Calculated properties

Q: What does DFT-r2SCAN give for ScSeF (space group No. 186)?
A: The bulk modulus B is 85 GPa.

Q: What does DFT-r2SCAN give for Ga₆Sr₄O₁₂S (space group No. 217)?
A: The bulk modulus B is 83 GPa.

Task: estimate the PET-OMat-S (machine-learned potential) result for the Zr-W compound Zr₄W (space group No. 87).
Answer: bulk modulus B 88 GPa

Task: estimate the MACE-MPA-0 (machine-learned potential) result for Sb₂InSn (space group No. 65).
Answer: bulk modulus B 46 GPa

Q: What does PBEsol+U give for CaMnF₆ (calcium manganese fluoride) (space group No. 149)?
A: The bulk modulus B is 58 GPa.

Task: estimate the MACE-MPA-0 (machine-learned potential) result for HgCu₂GeSe₂Te₂ (space group No. 5).
Answer: bulk modulus B 45 GPa

Q: What does DFT-r2SCAN give for CaAgAs (calcium silver arsenide) (space group No. 186)?
A: The bulk modulus B is 56 GPa.

Q: What does r2SCAN+D3(BJ) give for Pt₄NbSe₈Te₂ (space group No. 156)?
A: The bulk modulus B is 42 GPa.